DFT results

With transition-state theory on rev-vdW-DF2//r²SCAN+rVV10, we obtain for the reaction O-H* + Ru(tmm)(CO)3 → O-Ru(CO)3(tmm·H)* (Ru(tmm)(CO)3 = tricarbonyl(trimethylenemethane)ruthenium) at a full inhibitor layer of pivalic acid (bound by tBuCOOH + OH* → C5H9O2* + H2O; 2.8 per nm²) on amorphous SiO2 with 4.1 OH per nm² (1.45 nm² cell, gas at 10 Pa) (remark: not checked against measurements; one patch of a glass that a learned potential made; the product can fall back, so it assumes a further step that takes 1 s; the slab has a lower form; with estimated vibrations) a log10 of the net rate per site in s⁻¹ at 150 °C, for this reaction in the absence of competing ones of -23.3, a log10 of the net rate per site in s⁻¹ at 250 °C, for this reaction in the absence of competing ones of -21.5 and a log10 of the net rate per site in s⁻¹ at 350 °C, for this reaction in the absence of competing ones of -20.3.